Computed values

Within G0W0 from r2SCAN (with r2SCAN's spin-orbit coupling added), BiAs2Te3I3 (P31m) is found to have a calculated least direct gap by G0W0 with spin-orbit coupling of 1.04 eV and a calculated excess of the least direct gap over the band gap by G0W0 with spin-orbit coupling of 0.03 eV.
Hg2Zn2OF6 (Fd-3m, no. 227) was studied in G0W0 from r2SCAN (with r2SCAN's spin-orbit coupling added), where its calculated least direct gap by G0W0 with spin-orbit coupling equals 3.13 eV and its calculated excess of the least direct gap over the band gap by G0W0 with spin-orbit coupling equals 0.00 eV.
K2P2S6 (Immm, no. 71) was studied in G0W0 from r2SCAN, where its calculated least direct gap by G0W0 with spin-orbit coupling equals 3.58 eV and its calculated excess of the least direct gap over the band gap by G0W0 with spin-orbit coupling equals 0.02 eV.
RbTaF6 (P42/mcm, no. 132) was studied in G0W0 from r2SCAN (with r2SCAN's spin-orbit coupling added), where its calculated least direct gap by G0W0 with spin-orbit coupling equals 11.23 eV and its calculated excess of the least direct gap over the band gap by G0W0 with spin-orbit coupling equals 0.00 eV.
Within G0W0 from r2SCAN (with r2SCAN's spin-orbit coupling added), Cs2P2S6 (Immm, no. 71) is found to have a calculated least direct gap by G0W0 with spin-orbit coupling of 3.96 eV and a calculated excess of the least direct gap over the band gap by G0W0 with spin-orbit coupling of 0.00 eV.
Within G0W0 from r2SCAN (with r2SCAN's spin-orbit coupling added), Bi2O2Se (I4/mmm, no. 139) is found to have a calculated least direct gap by G0W0 with spin-orbit coupling of 1.77 eV and a calculated excess of the least direct gap over the band gap by G0W0 with spin-orbit coupling of 0.79 eV.
CsLi3Hg2S4 (I-4m2) was studied in G0W0 from r2SCAN (with r2SCAN's spin-orbit coupling added), where its calculated least direct gap by G0W0 with spin-orbit coupling equals 2.66 eV and its calculated excess of the least direct gap over the band gap by G0W0 with spin-orbit coupling equals 0.00 eV.
Within G0W0 from r2SCAN (with r2SCAN's spin-orbit coupling added), PbBi2Se4 (R-3m) is found to have a calculated least direct gap by G0W0 with spin-orbit coupling of 0.30 eV and a calculated excess of the least direct gap over the band gap by G0W0 with spin-orbit coupling of 0.00 eV.
Within G0W0 from r2SCAN (with r2SCAN's spin-orbit coupling added), Ba2SrWO6 (C2/m, no. 12) is found to have a calculated least direct gap by G0W0 with spin-orbit coupling of 4.81 eV and a calculated excess of the least direct gap over the band gap by G0W0 with spin-orbit coupling of 0.13 eV.
CaO2 (Pna21, no. 33) was studied in G0W0 from r2SCAN, where its calculated least direct gap by G0W0 with spin-orbit coupling equals 7.04 eV and its calculated excess of the least direct gap over the band gap by G0W0 with spin-orbit coupling equals 0.00 eV.
TlAtF6 (P3m1, no. 156) was studied in G0W0 from r2SCAN (with r2SCAN's spin-orbit coupling added), where its calculated least direct gap by G0W0 with spin-orbit coupling equals 6.14 eV and its calculated excess of the least direct gap over the band gap by G0W0 with spin-orbit coupling equals 0.06 eV.
Within G0W0 from r2SCAN (with r2SCAN's spin-orbit coupling added), Cs2TlF5 (P4/mmm, no. 123) is found to have a calculated least direct gap by G0W0 with spin-orbit coupling of 6.82 eV and a calculated excess of the least direct gap over the band gap by G0W0 with spin-orbit coupling of 0.01 eV.
Within G0W0 from r2SCAN (with r2SCAN's spin-orbit coupling added), chalcopyrite InGaAs2 is found to have a calculated least direct gap by G0W0 with spin-orbit coupling of 0.76 eV and a calculated excess of the least direct gap over the band gap by G0W0 with spin-orbit coupling of 0.00 eV.
BaHAt (R-3m) was studied in G0W0 from r2SCAN (with r2SCAN's spin-orbit coupling added), where its calculated least direct gap by G0W0 with spin-orbit coupling equals 3.91 eV and its calculated excess of the least direct gap over the band gap by G0W0 with spin-orbit coupling equals 0.40 eV.
Within G0W0 from r2SCAN (with r2SCAN's spin-orbit coupling added), La4O4Se3 (P-1, no. 2) is found to have a calculated least direct gap by G0W0 with spin-orbit coupling of 1.88 eV and a calculated excess of the least direct gap over the band gap by G0W0 with spin-orbit coupling of 0.00 eV.
Lu3Au3Sb4 (I-43d, no. 220) was studied in G0W0 from r2SCAN (with r2SCAN's spin-orbit coupling added), where its calculated least direct gap by G0W0 with spin-orbit coupling equals 1.06 eV and its calculated excess of the least direct gap over the band gap by G0W0 with spin-orbit coupling equals 0.12 eV.
Ba3P2S8 (P-3m1) was studied in G0W0 from r2SCAN (with r2SCAN's spin-orbit coupling added), where its calculated least direct gap by G0W0 with spin-orbit coupling equals 3.74 eV and its calculated excess of the least direct gap over the band gap by G0W0 with spin-orbit coupling equals 0.00 eV.
BaSiB2O6 (P21/c, no. 14) was studied in G0W0 from r2SCAN (with r2SCAN's spin-orbit coupling added), where its calculated least direct gap by G0W0 with spin-orbit coupling equals 8.36 eV and its calculated excess of the least direct gap over the band gap by G0W0 with spin-orbit coupling equals 0.00 eV.
Within G0W0 from r2SCAN (with r2SCAN's spin-orbit coupling added), TlPbBrCl2 (Cmcm, no. 63) is found to have a calculated least direct gap by G0W0 with spin-orbit coupling of 3.93 eV and a calculated excess of the least direct gap over the band gap by G0W0 with spin-orbit coupling of 0.32 eV.
Within G0W0 from r2SCAN (with r2SCAN's spin-orbit coupling added), tetragonal BiOCl (P4/nmm, no. 129) is found to have a calculated least direct gap by G0W0 with spin-orbit coupling of 3.98 eV and a calculated excess of the least direct gap over the band gap by G0W0 with spin-orbit coupling of 0.31 eV.
TlInCl2 (Pnma, no. 62) was studied in G0W0 from r2SCAN (with r2SCAN's spin-orbit coupling added), where its calculated least direct gap by G0W0 with spin-orbit coupling equals 2.97 eV and its calculated excess of the least direct gap over the band gap by G0W0 with spin-orbit coupling equals 0.11 eV.
Cs2RbBiF6 (Fm-3m, no. 225) was studied in G0W0 from r2SCAN (with r2SCAN's spin-orbit coupling added), where its calculated least direct gap by G0W0 with spin-orbit coupling equals 7.14 eV and its calculated excess of the least direct gap over the band gap by G0W0 with spin-orbit coupling equals 0.24 eV.
Cs2LiScI6 (Fm-3m, no. 225) was studied in G0W0 from r2SCAN (with r2SCAN's spin-orbit coupling added), where its calculated least direct gap by G0W0 with spin-orbit coupling equals 4.18 eV and its calculated excess of the least direct gap over the band gap by G0W0 with spin-orbit coupling equals 0.00 eV.
Co2IBr5 (Fdd2) was studied in G0W0 from r2SCAN (with r2SCAN's spin-orbit coupling added), where its calculated least direct gap by G0W0 with spin-orbit coupling equals 1.82 eV and its calculated excess of the least direct gap over the band gap by G0W0 with spin-orbit coupling equals 0.11 eV.
Within G0W0 from r2SCAN (with r2SCAN's spin-orbit coupling added), Tl3Mg2F7 (I4/mmm, no. 139) is found to have a calculated least direct gap by G0W0 with spin-orbit coupling of 6.09 eV and a calculated excess of the least direct gap over the band gap by G0W0 with spin-orbit coupling of 0.28 eV.
Within G0W0 from r2SCAN (with r2SCAN's spin-orbit coupling added), BaTa2O6 (P63/mcm, no. 193) is found to have a calculated least direct gap by G0W0 with spin-orbit coupling of 6.61 eV and a calculated excess of the least direct gap over the band gap by G0W0 with spin-orbit coupling of 0.13 eV.
Within G0W0 from r2SCAN (with r2SCAN's spin-orbit coupling added), LiBa2(HF2)F4 (Amm2) is found to have a calculated least direct gap by G0W0 with spin-orbit coupling of 10.43 eV and a calculated excess of the least direct gap over the band gap by G0W0 with spin-orbit coupling of 0.00 eV.
Within G0W0 from r2SCAN (with r2SCAN's spin-orbit coupling added), LiSr3SbO6 (R-3c) is found to have a calculated least direct gap by G0W0 with spin-orbit coupling of 6.21 eV and a calculated excess of the least direct gap over the band gap by G0W0 with spin-orbit coupling of 0.35 eV.
Within G0W0 from r2SCAN (with r2SCAN's spin-orbit coupling added), KInSn2S6 (Cm, no. 8) is found to have a calculated least direct gap by G0W0 with spin-orbit coupling of 3.31 eV and a calculated excess of the least direct gap over the band gap by G0W0 with spin-orbit coupling of 0.24 eV.
Within G0W0 from r2SCAN, KNaAl2H8 (R-3, no. 148) is found to have a calculated least direct gap by G0W0 with spin-orbit coupling of 8.30 eV and a calculated excess of the least direct gap over the band gap by G0W0 with spin-orbit coupling of 0.16 eV.
Within G0W0 from r2SCAN, K2NaAlH6 (Fm-3m, no. 225) is found to have a calculated least direct gap by G0W0 with spin-orbit coupling of 5.61 eV and a calculated excess of the least direct gap over the band gap by G0W0 with spin-orbit coupling of 0.43 eV.
tetragonal YOCl (P4/nmm) was studied in G0W0 from r2SCAN (with r2SCAN's spin-orbit coupling added), where its calculated least direct gap by G0W0 with spin-orbit coupling equals 7.18 eV and its calculated excess of the least direct gap over the band gap by G0W0 with spin-orbit coupling equals 0.03 eV.